Calculated properties

Within HISS, a (110) slab of Ni3CuAl2 intermetallic (space group P4/mmm, no. 123) (4.1 Å slab) (remark: doubtful: it includes the strain energy of another functional's geometry) is found to have a specific surface energy of 1.80 J/m^2.

Within WC, a (10-10) slab of Ru2RhAl3 intermetallic (space group P-3m1, no. 164) (14.6 Å slab) is found to have a theoretical band-gap energy of 0.00 eV.